Simulation summary

- HgIBr [Cmc21, #36]: r2SCAN+rVV10 shifted to the HSE06 gap threshold energy for direct absorption of 1 per micrometer 3.15 eV, theoretical E_onset − Eg 0.19 eV, threshold energy for direct absorption of 10 per micrometer 3.62 eV, α_direct at λ = 589 nm 0.00 per μm, ideal solar cell efficiency for a 0.5 μm thick absorber with direct absorption only 3.2 %
- LiSrAuS2 [P2/c, #13]: r2SCAN shifted to the HSE06 gap threshold energy for direct absorption of 1 per micrometer 3.56 eV, theoretical E_onset − Eg 0.56 eV, threshold energy for direct absorption of 10 per micrometer 3.75 eV, α_direct at λ = 589 nm 0.00 per μm, ideal solar cell efficiency for a 0.5 μm thick absorber with direct absorption only 1.1 %
- Cs3ReO5 [Cmcm]: r2SCAN shifted to the HSE06 gap threshold energy for direct absorption of 1 per micrometer 4.22 eV, theoretical E_onset − Eg 0.10 eV, threshold energy for direct absorption of 10 per micrometer 4.49 eV, α_direct at λ = 589 nm 0.00 per μm, ideal solar cell efficiency for a 0.5 μm thick absorber with direct absorption only 0.0 %
- K3NaBe2F8 [P-3m1, #164]: r2SCAN shifted to the HSE06 gap threshold energy for direct absorption of 1 per micrometer 9.46 eV, theoretical E_onset − Eg 0.19 eV, threshold energy for direct absorption of 10 per micrometer 10.31 eV, α_direct at λ = 589 nm 0.00 per μm, ideal solar cell efficiency for a 0.5 μm thick absorber with direct absorption only 0.0 %
- Cs2Li2PuO4 [C2/m, #12]: r2SCAN shifted to the HSE06 gap threshold energy for direct absorption of 1 per micrometer 3.61 eV, theoretical E_onset − Eg 0.15 eV, threshold energy for direct absorption of 10 per micrometer 4.96 eV, α_direct at λ = 589 nm 0.00 per μm, ideal solar cell efficiency for a 0.5 μm thick absorber with direct absorption only 0.5 %
- NaTlCa2Br6 [R3, #146]: r2SCAN+rVV10 shifted to the HSE06 gap threshold energy for direct absorption of 1 per micrometer 4.85 eV, theoretical E_onset − Eg 0.05 eV, threshold energy for direct absorption of 10 per micrometer 5.38 eV, α_direct at λ = 589 nm 0.00 per μm, ideal solar cell efficiency for a 0.5 μm thick absorber with direct absorption only 0.0 %
- Ca2NpO5 [Cmcm, #63]: r2SCAN shifted to the HSE06 gap threshold energy for direct absorption of 1 per micrometer 3.99 eV, theoretical E_onset − Eg 0.10 eV, threshold energy for direct absorption of 10 per micrometer 5.11 eV, α_direct at λ = 589 nm 0.00 per μm, ideal solar cell efficiency for a 0.5 μm thick absorber with direct absorption only 0.0 %
- Cs4HfTe4 [I-42m, #121]: r2SCAN+rVV10 shifted to the HSE06 gap threshold energy for direct absorption of 1 per micrometer 3.11 eV, theoretical E_onset − Eg 0.02 eV, threshold energy for direct absorption of 10 per micrometer 3.38 eV, α_direct at λ = 589 nm 0.00 per μm, ideal solar cell efficiency for a 0.5 μm thick absorber with direct absorption only 3.3 %